Formula & Symmetry & Case & Method & Remark & Result \\
\hline
amorphous In-Ga-Zn-O (In:Ga:Zn = 5:1:3) & - & O atom (bonded to 3 In and 1 Zn at 2.07 to 2.26 Å), defect-free quenched configuration #6 & DFT-r2SCAN & such values missed their lab check; a learned potential made the glass & ¹⁷O quadrupolar coupling constant C_Q 2.29 MHz; η$_Q$ 0.37 \\
CF$_2$ adsorbed on H-terminated Ge(110), with one H on each top Ge atom & - & coverage 0.74 × 10¹⁴ cm⁻², molecular state & rev-vdW-DF2//r2SCAN+rVV10 & not checked against measurements; at best metastable, as a reacted form is lower in r2SCAN+rVV10 & adsorbate binding energy E$_b$ (more negative = stronger binding) -0.39 eV \\
4H-carborundum & - & complex formed by a C-on-Si antisite defect and a Si-on-C antisite defect, 4H polytype, charge +1, spin 1/2, on the hexagonal site of C and the quasi-cubic site of Si, about Cs symmetry, nucleus: Si with 1 C at 1.84 Å and 3 Si at 2.21 to 2.27 Å, part of the defect and with the most spin & DD-PBE0 on HSE06 geometries & - & spin-up minus spin-down electron count in the atom's Voronoi cell 0.257 electrons \\
an O vacancy with added N near the interface of amorphous Al2O3 on bixbyite In2O3(001) & - & 2.4 Å into the bixbyite In2O3 from interface 1 & DFT-r2SCAN & one site in one model; a metastable level in HSE06; includes a wider rearrangement of the stack; the same calculation in HSE06 missed its lab check & (+2/+1) charge-transition level measured from the valence-band top of bixbyite In$_2$O$_3$ 0.93 eV \\
wurtzite gallium mononitride & - & complex formed by Mn on the Ga site and the F interstitial, charge 0, spin 3/2, about Cs symmetry, nucleus: N with 3 Ga at 1.93 to 2.05 Å and 1 Mn at 1.97 Å, 1.97 Å from the atom with the most spin, mean of 2 alike & r2SCAN on HSE06 geometries & in a test radical the isotropic part was over 25% off the all-electron value & isotropic part of the nitrogen-14 hyperfine tensor -0.80 MHz; axial part b of the ¹⁴N hyperfine interaction (A∥ = a$_{iso}$ + 2b) -2.07 MHz \\
non-crystalline SiO$_2$ with Si-CH$_3$ groups at 4.1 per nm² & - & one impact of a neutral 15 eV Ar atom, incident along the normal, aimed at a point 0.1 Å from the middle of the widest gap between the top atoms, on a line that passes 1.83 Å from O 1.7 Å below the top and 1.53 Å from O 2.5 Å below the top, slab at 0 K, depth below the host's uppermost atom (above it counts as negative) & r2SCAN molecular dynamics & one trajectory, not a mean; a learned potential made the glass & distance from the projectile to the nearest atom at 52.3 fs 1.97 angstrom; distance from the projectile to the nearest atom at 56.8 fs 1.92 angstrom; distance from the projectile to the nearest atom at 107.8 fs 2.73 angstrom; distance from the projectile to the nearest atom at 175.3 fs 2.87 angstrom; distance from the projectile to the nearest atom at 296.8 fs 2.87 angstrom; distance from the projectile to the nearest atom at 392.8 fs 3.36 angstrom \\
c-boron nitride & - & Ni on the B site, N↑ − N↓ equivalent to 2 μB at q = +1 and 3 μB at q = 0 & DFT-r2SCAN & such values missed their lab check & full width at half maximum of the emission band at 0 K for electron capture at charge +1 0.47 eV \\
clean c-TaN(100) with a distorted structure & - & F atom (bonded to Ta of the surface) of reacted CF (split into C (on N and Ta) and F (on Ta)), coverage 0.65 × 10¹⁴ cm⁻² & r2SCAN ΔSCF on r2SCAN+rVV10 geometries & its lab check passed, but had no case like this; the thin slab distorts; the surface is metastable, as it has a lower form; the slab is probably too thin, so it may be 0.4 eV off; other products may be lower & F 1s binding energy (referenced to the Fermi level, calibrated to one measured line) 684.30 eV \\
reaction Al(CH$_3$)$_2$Cl* → Al(CH$_3$)Cl* + CH$_3$* on the Al/Ir termination of IrAl(110) precovered by PF$_3$ at 2.9 per nm² & - & A = 1.02 nm² & rev-vdW-DF2 & this method missed its lab check on clean surfaces' barriers; the saddle has no imaginary mode on a rigid slab & transition-state level on the energy profile, with the gas-phase reactant as zero -1.44 eV \\
aluminium arsenide & F-43m, cubic & uniaxial strain ε$_{zz}$, z ⊥ (111), ε$_{xx}$ = ε$_{yy}$ = ε$_{xy}$ = 0 & DFT-r2SCAN & on a k-mesh that may miss the band edges & calculated bandgap under a tensile strain of 15% 0.76 eV; calculated bandgap under a tensile strain of 16.5% 0.67 eV; calculated bandgap under a tensile strain of 18% 0.62 eV; calculated bandgap under a tensile strain of 21% 0.69 eV \\
zinc-blende ZnS & - & P on the S site, N↑ − N↓ equivalent to 1 μB at q = +2 and 0 μB at q = +1 & DFT-HSE06 & one charge is never the lowest (negative U); from an extrapolated curve; such barriers missed their lab check, and real ones can be far lower & Marcus barrier for hole capture in charge state +1 0.14 eV \\
the reaction Ti(CH3CH(CH3)O)4* → TiO(CH3CH(CH3)O)3* + CH3CHCH3* on N/Ti-terminated TiN(100) & - & - & RPBE//rev-vdW-DF2 & - & activation energy from the adsorbed reactant 1.14 eV; transition-state level on the energy profile, with the gas-phase reactant as zero 0.80 eV \\